Relaxed structures from a DFT study of Be on B's site next to Be on B's site in BN (F-43m)

They can include metastable forms, forms that only their symmetry keeps from distorting, and reference structures, such as a clean host or a free molecule. Many lattices were held, and may come from another functional. Learned potentials proposed many of the starting structures, and made any amorphous part.

A supercell with the defect (106 B, 2 Be and 108 N atoms, charge -1, net moment 1 μB), relaxed in HSE06:
216
Lattice="0 10.8294 0 -10.8294 0 0 0 0 10.8294" pbc="T T T"
B -7.221 0.003 0.018
B -9.021 1.803 0.018
B -5.411 1.808 0.002
B -10.827 3.605 -0.001
B -7.217 3.614 0.002
B -3.609 3.609 0
B -5.415 5.415 0
B -1.808 5.411 0.002
B -3.614 7.217 0.002
B -0.003 7.222 0.018
B -5.42 9.027 -0.001
B -1.803 9.022 0.018
B -3.605 10.828 -0.001
Be -9.031 9.031 0.06
Be -10.822 10.822 0.06
N -6.303 0.918 0.905
N -2.703 0.897 0.901
N -8.107 2.722 0.905
N -4.507 2.71 0.902
N -0.897 2.703 0.901
N -9.927 4.512 0.903
N -6.314 4.517 0.902
N -2.71 4.508 0.902
N -8.127 6.322 0.901
N -4.517 6.314 0.902
N -0.917 6.303 0.905
N -6.322 8.127 0.901
N -2.722 8.107 0.905
N -4.512 9.927 0.903
N -9.866 0.952 0.96
N -9.988 8.073 0.96
N -0.952 9.866 0.96
N -8.072 9.988 0.96
B -9.001 0.024 1.823
B -5.411 0.004 1.807
B -10.806 1.804 1.81
B -7.212 1.812 1.811
B -3.603 1.801 1.802
B -9.021 3.613 1.807
B -5.412 3.612 1.805
B -1.801 3.603 1.802
B -7.223 5.421 1.802
B -3.612 5.412 1.805
B -0.004 5.411 1.807
B -9.048 7.221 1.81
B -5.421 7.223 1.802
B -1.812 7.213 1.811
B -7.221 9.048 1.81
B -3.613 9.021 1.807
B -0.023 9.001 1.822
B -1.803 10.806 1.81
N -8.103 0.922 2.739
N -4.508 0.905 2.709
N -0.899 0.899 2.71
N -9.922 2.722 2.723
N -6.31 2.715 2.712
N -2.705 2.705 2.706
N -8.119 4.517 2.709
N -4.512 4.512 2.708
N -0.905 4.508 2.709
N -9.931 6.303 2.722
N -6.319 6.32 2.706
N -2.715 6.31 2.711
N -8.126 8.126 2.71
N -4.517 8.12 2.709
N -0.921 8.103 2.738
N -9.927 9.927 2.716
N -6.303 9.932 2.722
N -2.722 9.922 2.722
B -7.211 0.008 3.618
B -9.017 1.814 3.618
B -5.41 1.808 3.61
B -1.8 1.8 3.606
B -10.827 3.612 3.613
B -7.217 3.614 3.61
B -3.608 3.608 3.608
B -9.027 5.413 3.613
B -5.416 5.416 3.608
B -1.807 5.41 3.61
B -7.225 7.225 3.606
B -3.614 7.217 3.61
B -0.008 7.211 3.617
B -9.028 9.028 3.606
B -5.413 9.027 3.613
B -1.814 9.017 3.618
B -10.826 10.826 3.606
B -3.612 10.827 3.613
N -9.925 0.906 4.515
N -6.308 0.908 4.518
N -2.708 0.903 4.512
N -8.117 2.716 4.518
N -4.51 2.709 4.512
N -0.903 2.708 4.512
N -9.927 4.512 4.517
N -6.315 4.515 4.512
N -2.709 4.51 4.512
N -8.122 6.317 4.512
N -4.514 6.315 4.512
N -0.908 6.309 4.518
N -9.929 8.119 4.514
N -6.317 8.122 4.512
N -2.716 8.117 4.518
N -8.118 9.929 4.515
N -4.512 9.927 4.517
N -0.906 9.925 4.514
B -9.022 0.002 5.411
B -5.412 0.002 5.415
B -10.828 1.806 5.411
B -7.215 1.809 5.415
B -3.609 1.805 5.413
B -9.023 3.613 5.415
B -5.414 3.611 5.415
B -1.805 3.609 5.413
B -7.22 5.416 5.413
B -3.611 5.414 5.415
B -0.002 5.412 5.415
B -9.026 7.218 5.411
B -5.415 7.22 5.413
B -1.809 7.215 5.415
B -7.218 9.026 5.411
B -3.613 9.023 5.415
B -0.002 9.022 5.411
B -1.806 10.828 5.411
N -8.117 0.907 6.312
N -4.513 0.904 6.315
N -0.905 0.906 6.31
N -9.926 2.713 6.312
N -6.314 2.71 6.318
N -2.709 2.709 6.314
N -8.12 4.511 6.315
N -4.512 4.512 6.316
N -0.904 4.513 6.315
N -9.928 6.312 6.312
N -6.315 6.315 6.314
N -2.71 6.315 6.318
N -8.119 8.119 6.31
N -4.511 8.12 6.315
N -0.907 8.117 6.311
N -9.927 9.927 6.31
N -6.311 9.928 6.312
N -2.713 9.926 6.312
B -7.213 0.001 7.211
B -3.614 0.001 7.216
B -0.002 0.002 7.21
B -9.023 1.811 7.211
B -5.414 1.805 7.22
B -1.807 1.807 7.216
B -7.219 3.61 7.22
B -3.61 3.61 7.22
B -0.001 3.614 7.216
B -9.024 5.411 7.216
B -5.414 5.414 7.22
B -1.805 5.415 7.22
B -7.217 7.217 7.216
B -3.61 7.219 7.22
B -0.001 7.213 7.211
B -9.022 9.022 7.21
B -5.411 9.024 7.216
B -1.811 9.023 7.211
N -9.928 0.918 8.095
N -6.315 0.904 8.12
N -2.719 0.905 8.107
N -8.121 2.709 8.12
N -4.513 2.709 8.12
N -0.904 2.719 8.107
N -9.927 4.512 8.12
N -6.315 4.512 8.12
N -2.709 4.513 8.12
N -8.12 6.306 8.107
N -4.511 6.316 8.12
N -0.904 6.316 8.12
N -9.926 8.106 8.095
N -6.305 8.12 8.107
N -2.709 8.121 8.12
N -8.106 9.926 8.095
N -4.512 9.927 8.12
N -0.918 9.928 8.095
B -9.021 0.004 8.994
B -1.806 0.008 9.017
B -7.223 1.802 9.029
B -3.611 1.804 9.022
B -0.008 1.806 9.017
B -9.026 3.607 9.027
B -5.415 3.609 9.025
B -1.804 3.611 9.022
B -10.827 5.417 9.027
B -7.22 5.414 9.022
B -3.609 5.415 9.025
B -9.016 7.219 9.017
B -5.414 7.22 9.022
B -1.802 7.223 9.029
B -7.219 9.016 9.017
B -3.607 9.026 9.027
B -0.003 9.021 8.994
B -5.417 10.828 9.027
N -9.927 9.928 9.764
N -8.122 0.902 9.925
N -4.511 0.904 9.926
N -0.937 0.937 9.861
N -9.927 2.707 9.926
N -6.315 2.71 9.926
N -2.712 2.712 9.922
N -8.121 4.513 9.926
N -4.512 4.512 9.925
N -0.903 4.511 9.926
N -9.927 6.317 9.926
N -6.313 6.313 9.922
N -2.71 6.315 9.926
N -8.088 8.088 9.861
N -4.513 8.121 9.926
N -0.902 8.122 9.925
N -6.317 9.927 9.926
N -2.707 9.927 9.926
B -1.796 1.796 10.822
B -9.026 5.419 10.828
B -7.229 7.229 10.822
